## pair of neutral Li and B atoms in vacuum, lowest electronic state found, relative to the separated-atom limit
scalar-relativistic Hartree-Fock results
remark: not checked against measurements
interaction potential at an internuclear distance of 0.25 Å: 308.8 eV
interaction potential at an internuclear distance of 0.3 Å: 213.7 eV
interaction potential at an internuclear distance of 0.35 Å: 151.3 eV
interaction potential at an internuclear distance of 0.4 Å: 109.3 eV
interaction potential at an internuclear distance of 0.45 Å: 80.52 eV
interaction potential at an internuclear distance of 0.5 Å: 60.56 eV

## pair of neutral F and Cr atoms in vacuum, lowest electronic state found, relative to the separated-atom limit
scalar-relativistic CCSD(T) results
remark: not checked against measurements
interaction potential at an internuclear distance of 1 Å: 28.72 eV
interaction potential at an internuclear distance of 1.1 Å: 16.29 eV
interaction potential at an internuclear distance of 1.2 Å: 7.850 eV
interaction potential at an internuclear distance of 1.3 Å: 2.182 eV
interaction potential at an internuclear distance of 1.4 Å: -1.289 eV
interaction potential at an internuclear distance of 1.5 Å: -3.291 eV

## pair of neutral Be and Na atoms in vacuum, lowest electronic state found, relative to the separated-atom limit
scalar-relativistic PBE0 results
remark: not checked against measurements
interaction potential at an internuclear distance of 0.6 Å: 91.54 eV
interaction potential at an internuclear distance of 0.7 Å: 54.64 eV
interaction potential at an internuclear distance of 0.8 Å: 34.07 eV
interaction potential at an internuclear distance of 0.9 Å: 22.42 eV
interaction potential at an internuclear distance of 1 Å: 15.60 eV
interaction potential at an internuclear distance of 1.1 Å: 11.42 eV

## an isolated pair of neutral Sc and Lu atoms, lowest electronic state found, relative to the separate atoms
scalar-relativistic MP2 results
remark: not checked against measurements
interaction potential at an internuclear distance of 1 Å: 128.1 eV
interaction potential at an internuclear distance of 1.1 Å: 81.50 eV
interaction potential at an internuclear distance of 1.2 Å: 52.40 eV
interaction potential at an internuclear distance of 1.3 Å: 33.96 eV
interaction potential at an internuclear distance of 1.8 Å: 3.175 eV
interaction potential at an internuclear distance of 2 Å: 0.828 eV

## pair of neutral Mg and W atoms in vacuum, lowest electronic state found, relative to the separated-atom limit
scalar-relativistic MP2 results
remark: not checked against measurements
interaction potential at an internuclear distance of 0.25 Å: 8432.1 eV
interaction potential at an internuclear distance of 0.3 Å: 5350.7 eV
interaction potential at an internuclear distance of 0.35 Å: 3563.2 eV
interaction potential at an internuclear distance of 0.4 Å: 2474.6 eV
interaction potential at an internuclear distance of 0.45 Å: 1768.7 eV
interaction potential at an internuclear distance of 0.5 Å: 1283.6 eV

## an isolated pair of neutral Mn and Fe atoms, lowest electronic state found, relative to the separate atoms
scalar-relativistic r²SCAN results
remark: not checked against measurements
interaction potential at an internuclear distance of 0.5 Å: 1089.0 eV
interaction potential at an internuclear distance of 0.6 Å: 548.0 eV
interaction potential at an internuclear distance of 0.7 Å: 293.6 eV
interaction potential at an internuclear distance of 0.8 Å: 166.0 eV
interaction potential at an internuclear distance of 0.9 Å: 95.35 eV
interaction potential at an internuclear distance of 1 Å: 54.19 eV

## pair of neutral Rh and Bi atoms in vacuum, lowest electronic state found, relative to the separated-atom limit
scalar-relativistic LDA results
remark: not checked against measurements
interaction potential at an internuclear distance of 0.4 Å: 8291.8 eV
interaction potential at an internuclear distance of 0.45 Å: 5795.9 eV
interaction potential at an internuclear distance of 0.5 Å: 4184.3 eV
interaction potential at an internuclear distance of 0.6 Å: 2338.1 eV
interaction potential at an internuclear distance of 0.7 Å: 1353.6 eV
interaction potential at an internuclear distance of 0.8 Å: 801.6 eV

## an isolated pair of neutral Li and Hg atoms, lowest electronic state found, relative to the separate atoms
scalar-relativistic r²SCAN results
remark: not checked against measurements
interaction potential at an internuclear distance of 0.9 Å: 59.18 eV
interaction potential at an internuclear distance of 1 Å: 38.91 eV
interaction potential at an internuclear distance of 1.1 Å: 26.03 eV
interaction potential at an internuclear distance of 1.2 Å: 17.74 eV
interaction potential at an internuclear distance of 1.3 Å: 12.27 eV
interaction potential at an internuclear distance of 1.4 Å: 8.573 eV

## pair of neutral Be and P atoms in vacuum, lowest electronic state found, relative to the separated-atom limit
scalar-relativistic PBE0 results
remark: not checked against measurements
interaction potential at an internuclear distance of 1.3 Å: 5.692 eV
interaction potential at an internuclear distance of 1.4 Å: 3.012 eV
interaction potential at an internuclear distance of 1.5 Å: 0.992 eV
interaction potential at an internuclear distance of 1.6 Å: -0.256 eV
interaction potential at an internuclear distance of 1.8 Å: -1.294 eV

## pair of neutral O and Cr atoms in vacuum, lowest electronic state found, relative to the separated-atom limit
scalar-relativistic LDA results
remark: not checked against measurements
interaction potential at an internuclear distance of 0.9 Å: 32.25 eV
interaction potential at an internuclear distance of 1 Å: 16.06 eV
interaction potential at an internuclear distance of 1.1 Å: 6.107 eV
interaction potential at an internuclear distance of 1.2 Å: 0.054 eV
interaction potential at an internuclear distance of 1.3 Å: -3.392 eV
interaction potential at an internuclear distance of 1.4 Å: -5.386 eV

## pair of neutral F and Nb atoms in vacuum, lowest electronic state found, relative to the separated-atom limit
scalar-relativistic ωB97M-V results
remark: not checked against measurements
interaction potential at an internuclear distance of 0.2 Å: 7073.3 eV
interaction potential at an internuclear distance of 0.25 Å: 4434.3 eV
interaction potential at an internuclear distance of 0.3 Å: 2895.1 eV
interaction potential at an internuclear distance of 0.35 Å: 1966.8 eV
interaction potential at an internuclear distance of 0.4 Å: 1387.9 eV
interaction potential at an internuclear distance of 0.45 Å: 1011.9 eV

## pair of neutral Be and Ir atoms in vacuum, lowest electronic state found, relative to the separated-atom limit
scalar-relativistic ωB97M-V results
remark: not checked against measurements
interaction potential at an internuclear distance of 0.45 Å: 671.1 eV
interaction potential at an internuclear distance of 0.5 Å: 489.0 eV
interaction potential at an internuclear distance of 0.6 Å: 274.0 eV

## an isolated pair of neutral Ni and Pt atoms, lowest electronic state found, relative to the separate atoms
scalar-relativistic Hartree-Fock results
remark: not checked against measurements
interaction potential at an internuclear distance of 0.35 Å: 7709.9 eV
interaction potential at an internuclear distance of 0.4 Å: 5220.2 eV
interaction potential at an internuclear distance of 0.45 Å: 3663.7 eV
interaction potential at an internuclear distance of 0.5 Å: 2637.9 eV
interaction potential at an internuclear distance of 0.6 Å: 1401.5 eV
interaction potential at an internuclear distance of 0.7 Å: 760.0 eV

## pair of neutral Ar and Te atoms in vacuum, lowest electronic state found, relative to the separated-atom limit
scalar-relativistic Hartree-Fock results
remark: not checked against measurements
interaction potential at an internuclear distance of 3.25 Å: 0.220 eV
interaction potential at an internuclear distance of 3.5 Å: 0.105 eV

## an isolated pair of neutral Sr and Xe atoms, lowest electronic state found, relative to the separate atoms
scalar-relativistic CCSD(T) results
remark: not checked against measurements
interaction potential at an internuclear distance of 0.4 Å: 5557.4 eV
interaction potential at an internuclear distance of 0.45 Å: 3969.9 eV
interaction potential at an internuclear distance of 0.5 Å: 2948.4 eV
interaction potential at an internuclear distance of 0.6 Å: 1724.4 eV
interaction potential at an internuclear distance of 0.7 Å: 1030.0 eV
interaction potential at an internuclear distance of 0.8 Å: 629.6 eV

## pair of neutral Mo and Sn atoms in vacuum, lowest electronic state found, relative to the separated-atom limit
scalar-relativistic ωB97M-V results
remark: not checked against measurements
interaction potential at an internuclear distance of 0.8 Å: 596.2 eV
interaction potential at an internuclear distance of 0.9 Å: 367.7 eV
interaction potential at an internuclear distance of 1 Å: 236.7 eV
interaction potential at an internuclear distance of 1.1 Å: 156.5 eV
interaction potential at an internuclear distance of 1.2 Å: 104.6 eV
interaction potential at an internuclear distance of 1.3 Å: 70.27 eV